PdCuIn4 (space group I422), (100) surface, 6.6 Å film by PBEsol -> WF 4.19 eV
Sc2SiS, (11-20) film, ~7 Å thick ({110} of the parent cubic lattice), outermost Sc replaced by In by HSEsol+SOC (remark: doubtful) -> WF 4.17 eV